Computed values

Calculations on a neutral B vacancy in AlB2-type YB2 in P6/mmm (under -1% of biaxial strain in the (0001) plane, 36-atom cell) with DFT (PBE) yield a mean outward relaxation of the nearest neighbours around the defect of 0.295 Å and a largest host-atom relaxation distance of 0.295 Å.
Calculations on a neutral vacancy on the Hf sublattice in HfN in I4/mmm, No. 139 (-1% biaxial strain in the (001) plane, 32-atom supercell) with DFT (PBEsol) yield a mean outward relaxation of the nearest neighbours around the defect of 0.040 Å and a largest host-atom relaxation distance of 0.054 Å.
Calculations on a neutral vacancy on the Sn sublattice (site 2 of 4) in Sn$_{2}$SiGe$_{3}$ in P3m1, No. 156 (supercell of 36 atoms) with DFT (PBEsol) yield a mean outward relaxation of the nearest neighbours around the defect of -0.806 Å and a largest host-atom relaxation distance of 2.746 Å.
Calculations on a neutral vacancy on the N sublattice (site 6 of 8) in ordered Ge$_{1.5}$Si$_{1.5}$N$_{4}$ in Pm, No. 6 (supercell of 28 atoms) with DFT (PBEsol) yield a mean outward relaxation of the nearest neighbours around the defect of -0.052 Å and a largest host-atom relaxation distance of 0.193 Å.
Calculations on a neutral Ga-on-vanadium antisite in VGaMg$_{2}$P$_{4}$ in I$\bar{4}$, No. 82 (supercell of 32 atoms) with DFT (PBEsol) yield a mean outward relaxation of the nearest neighbours around the defect of 0.092 Å and a largest host-atom relaxation distance of 0.168 Å.
Calculations on a neutral O vacancy (next to 1 Ga and 2 Si) in Ga2Al2SiO8 in C2/m (26-atom cell) with DFT (PBEsol) yield a mean outward relaxation of the nearest neighbours around the defect of -0.085 Å and a largest host-atom relaxation distance of 0.421 Å.
With DFT (PBE), we obtain for a neutral vacancy on the O sublattice in tausonite (TiSrO$_{3}$) (supercell of 40 atoms) a mean outward relaxation of the nearest neighbours around the defect of 0.071 Å and a largest host-atom relaxation distance of 0.094 Å.
Calculations on a neutral Sn-on-Si antisite (site 1 of 4) in ordered Sn$_{0.2}$Si$_{0.8}$C in R3m, No. 160 (supercell of 40 atoms) with r2SCAN meta-GGA yield a mean outward relaxation of the nearest neighbours around the defect of 0.181 Å and a largest host-atom relaxation distance of 0.256 Å.
With DFT (PBEsol), we obtain for a neutral vacancy on the Al sublattice in AlGa$_{5}$As$_{6}$ in P3m1, No. 156 (supercell of 48 atoms) a mean outward relaxation of the nearest neighbours around the defect of -0.242 Å and a largest host-atom relaxation distance of 0.345 Å.
Calculations on a neutral Mg vacancy (site 1 of 2) in MgZn2Te3 in Cm (36-atom cell) with r2SCAN meta-GGA yield a mean outward relaxation of the nearest neighbours around the defect of -0.218 Å and a largest host-atom relaxation distance of 0.251 Å.
With DFT (PBE), we obtain for a neutral Hf vacancy in TaNb2HfC3 in R3m (28-atom cell) a mean outward relaxation of the nearest neighbours around the defect of 0.013 Å and a largest host-atom relaxation distance of 0.114 Å.
Calculations on a neutral vacancy on the O sublattice (site 2 of 2) in SnMg$_{2}$GeO$_{6}$ in R3, No. 146 (supercell of 40 atoms) with DFT (PBE) yield a mean outward relaxation of the nearest neighbours around the defect of 0.037 Å and a largest host-atom relaxation distance of 0.180 Å.
Calculations on a neutral vacancy on the O sublattice (site 3 of 3) in ordered Hf$_{0.25}$Ti$_{0.75}$O$_{2}$ in C2/m, No. 12 (supercell of 36 atoms) with DFT (PBEsol) yield a mean outward relaxation of the nearest neighbours around the defect of 0.278 Å and a largest host-atom relaxation distance of 0.339 Å.
With PBE+D3(BJ), we obtain for a neutral vacancy on the W sublattice (site 1 of 3) in ordered Mo$_{0.25}$W$_{0.75}$Te$_{2}$ in Pm, No. 6 (supercell of 24 atoms) a mean outward relaxation of the nearest neighbours around the defect of -0.004 Å and a largest host-atom relaxation distance of 0.424 Å.
Calculations on a neutral Mo-on-Si antisite (site 7 of 7) in Ni$_{3}$CoMoSi$_{7}$ in R3m, No. 160 (supercell of 36 atoms) with r2SCAN meta-GGA yield a mean outward relaxation of the nearest neighbours around the defect of 0.086 Å and a largest host-atom relaxation distance of 0.105 Å.
Calculations on a neutral vacancy on the Si sublattice in SiC in R3m, No. 160 (-1% biaxial strain in the (111) plane, 54-atom supercell) with DFT (PBE) yield a mean outward relaxation of the nearest neighbours around the defect of 0.175 Å and a largest host-atom relaxation distance of 0.198 Å.